{"compound": "a shorted capacitor of tetragonal (P4mm) KNbO3 (001) between NbO2-ended SrNbO3(001) electrodes", "system": "17 cation planes thick, ending in KO, cubic perovskite SrNbO3 strained to fit the film, abrupt single-domain model, polarity named as it started", "method": "PBEsol on r2SCAN+rVV10 geometries", "remark": "the same calculation in HSE06 missed its lab check; the film lost most of its polarization as it relaxed; sensitive to the k-mesh; carriers spilled into the film in r2SCAN+rVV10, so barriers and fields reflect a pinned band edge, not the interface; rough, as the potential in the film isn't linear", "electron SBH at the interface on the tail side of the polarization vector [eV]": -0.48, "electron Schottky barrier height with polarization pointing toward the interface [eV]": -0.48, "Schottky barrier for holes ΦBp (P away from the contact) [eV]": 2.00, "hole barrier Φh at the interface with positive bound polarization charge [eV]": 2.00}
{"compound": "hexagonal Zr", "space_group": "P6_3/mmc", "system": "nickel interstitial migration", "method": "r2SCAN", "remark": "not checked against measurements", "dissolution energy of Ni at the rate-limiting saddle point (reference: bulk nickel) [eV]": 1.04}
{"compound": "TaC", "space_group": "Fm-3m", "system": "Pt migration by the vacancy mechanism, on C's site, paired with a vacancy of C", "method": "r2SCAN", "Bader charge of Pt in the lowest-energy configuration [e]": -1.40, "Pt magnetic moment in the lowest-energy configuration [μB]": 0.0, "defect-induced volume change upon relaxation, lowest-energy state [Å3]": 14.1, "d_min(Pt-Ta) in the lowest-energy configuration [Å]": 2.48, "d_min(Pt-C) in the lowest-energy configuration [Å]": 3.16}
{"compound": "gaseous GeO⁻", "system": "doublet, anion of: germanium monoxide", "method": "ωB97X-D3(BJ)", "vibrational zero-point energy [eV]": 0.055, "harmonic frequency [1/cm]": 894}